crystal & symmetry & case & functional & remark & result \\
\hline
wurtzite gallium nitride & P6_3mc, No. 186 & iron-nitrogen pair (Fe(Ga)–N(i)), net spin 3 μB at charge +1 and 4 μB at charge 0, in a metastable form at charge +1 & HISS + one-dimensional multiphonon theory with HSE06 coupling & may be a broken-symmetry spin state; the carrier changes its orbital on the way; from an extrapolated curve; other routes probably dominate; such values missed their lab check badly, and real capture can be far faster & direct multiphonon-emission cross section for conduction-band electron capture at 300 K, q = +1 2.8e-23 cm² \\
gas-phase reaction of In(CH3)3 with (CH3)2NNH2 to form In(CH3N(CH3)NH)(CH3)2 by proton transfer and CH4 elimination & - & - & PBE0-D3(BJ)//ωB97X-D3(BJ) & - & 298 K reaction enthalpy -48.8 kJ mol⁻¹ \\
hydroxylated (101) face of α-cristobalite SiO2 with 4.9 OH nm⁻² present as single silanols & - & band of the rock of CH3 bonded to O (2 modes per cell) at the reacting site after the step O-HfCl3* + MeOH → O-HfCl2(OMe)* + HCl (earlier: HfCl4 binds at O-H and loses Cl as HCl), 1.6 nm² cell & r2SCAN+rVV10 & such values missed their lab check in r2SCAN+rVV10; the product may have lower forms & intensity-weighted ⟨ν̃_harm⟩ 1180 1/cm; harmonic frequency of the deuterated isotopologue (D replacing H) 911 1/cm \\
SiH4 on Ni-terminated δ-Ni2Si(100) (b < a < c setting) with 5.7 CO nm⁻² preadsorbed & - & 1.05 nm² cell & rev-vdW-DF2 & the layer rearranges into a higher form than its reference, and a lower one may exist; it may split as it lands & adsorbate net charge from Bader charge analysis 0.05 e; adsorption-induced work function change -0.15 eV; highest harmonic vibrational frequency of the adsorbate 2169 1/cm \\
bare MgO(100) surface & - & ordered monolayer of the sulfonic acid C18H38O3S (R-SO3H → RSO3* + H*, R = octadecyl, H* on a surface anion), 4.55 molecules per nm², 2 per cell & r2SCAN+rVV10 on rev-vdW-DF2 geometries & this kind of calculation missed its lab check; such changes were mostly too negative & coating-induced vacuum level shift without band bending 1.43 eV \\
Ir(cyclo[CCH2CH2CHCHCH2CH2CH])(EtCp) adsorbed on Ir(100) & - & - & rev-vdW-DF2 & an adsorbate's ring lies on the surface, and has nearly left its metal & adsorbate net charge from Bader charge analysis -0.38 e; change in work function due to adsorption of one adsorbate per 1.86 nm² -1.30 eV; highest harmonic vibrational frequency of the adsorbate 3020 1/cm \\
hydroxylated α-Al2O3(0001) surface with 15.3 bridging OH groups per nm² & - & band of the O-H stretch of OH bonded to two Al (the lower in wavenumber of 2 such; one mode per cell) at the reacting site before the step Ru(chd)(CO)3 → Ru(chd)(CO)2* + CO (chd = 1,3-cyclohexadiene), 1.4 nm² cell & DFT (PBEsol) & - & mean internuclear distance r of the bonds taking part in the stretch 0.973 angstrom \\
bare monoclinic ZrO2(-111) & - & Si atom (in Br3Si; bonded to 3 Br, and to O of the surface) of reacted SiBr4 (split into Br3Si (on O and Zr) and Br (on Zr)), coverage 0.75 per nm² & HSE06 ΔSCF on r2SCAN+rVV10 geometries & not checked against measurements; other products may be lower & Si 2p3/2 binding energy shift relative to Si bonded to 4 Br in gas-phase SiBr4 -1.10 eV \\